With PBEsol, we obtain for InGaAlBAs4 in I-4 a formation energy of -0.14 eV per atom.
Calculations on ordered ZnS0.25Se0.25Te0.5 in P3m1 with r²SCAN+D3(BJ) yield a formation energy of -0.67 eV per atom.
Calculations on CuAl3P2Te2 in P-4m2 with r²SCAN yield a formation energy of -0.55 eV per atom.
Calculations on SiBiSe3 in R-3 with BEEF-vdW yield a formation energy of -0.43 eV per atom.
With HSE06, we obtain for MgAg2ZrSe4 (magnesium silver zirconium selenide) in I-42m a formation energy of -0.92 eV per atom.
Calculations on ZnCd5Se6 (zinc cadmium selenide) in C2 with HSE06 yield a formation energy of -0.65 eV per atom.
With SCAN+rVV10, we obtain for ordered Sr0.5Ca0.5F2 in P4/mmm a formation energy of -4.29 eV per atom.
Calculations on RhAu3 in Pm-3m with HSE06 yield a formation energy of 0.19 eV per atom.
With PBEsol, we obtain for OsPdAs (osmium palladium arsenide) in F-43m a formation energy of 0.13 eV per atom.
Calculations on the Sc-In compound Sc8In in I4/mmm with MACE-MPA-0 (machine-learned potential) yield a formation energy of -0.09 eV per atom.
With PBEsol, we obtain for ordered Mg0.2Hg0.8S0.2Te0.8 in Imm2 a formation energy of -0.32 eV per atom.
With r²SCAN, we obtain for Zr5MoN6 (zirconium molybdenum nitride) in P-6m2 a formation energy of -1.57 eV per atom.
Calculations on PNO2F6 in Cmmm with PBEsol+D3 (remark: doubtful: it relaxed to a cell whose proportions differ from the given one's by over 8%) yield a formation energy of -1.87 eV per atom.
With LDA, we obtain for mercury(II) bromide (HgBr2) in P3m1 a formation energy of -0.79 eV per atom. In experiments on HgBr2 (Cmc21), the formation enthalpy is -170.7 kJ/mol (298 K).
With HSE06, we obtain for TaCoSi (tantalum cobalt silicide) in Cmcm (remark: doubtful: it includes the strain energy of another functional's geometry) a formation energy of -0.52 eV per atom.
Calculations on ordered In0.5Ga0.5S0.75Se0.25 in Cm with MS-B86bl (remark: doubtful: it includes the strain energy of another functional's geometry) yield a formation energy of -0.50 eV per atom.